[r2SCAN ΔSCF on r2SCAN+rVV10 geometries] hydroxylated anatase TiO2(001), with 4.7 terminal OH per nm², surface Ti atom (bonded to 5 O, and to O of the adsorbate; 1.5 Å below the adsorbate-free surface's top heavy atom) beside the adsorbed product of the step O-H* + Ti(OEt)4 → O-Ti(OEt)3* + EtOH, coverage 0.78 per nm² (remark: its lab check passed, but had no case like this; the real surface's full reconstruction is left out; its calibration, in a metal, may not carry over; the product may have lower forms; less sure for a transition metal in a compound): Ti 2p3/2 core-level binding energy (CLBE, from the surface's pre-adsorption vacuum level, aligned to one measured peak) = 463.35 eV